First-principles data

| Compound | Symmetry | Functional | Remark | Result |
|---|---|---|---|---|
| PtTi2 | C2/m | SevenNet-l3i5 (machine-learned potential) | - | average volume per atom 16.0 Å3/atom |
| AlCu4Zn | C2/m | PBEsol | without LO-TO splitting | highest optical phonon frequency at Γ 317 cm-1 |